We ran RPBE at r2SCAN's lattice on nitrogen at the arsenic position (NAs) in gallium arsenide (defect with full tetrahedral symmetry, q = 0) and found that its average distance between the defect N and its 4 neighbouring Ga atoms in a supercell of 64 lattice sites sampled at a single k-point is 2.082 Å.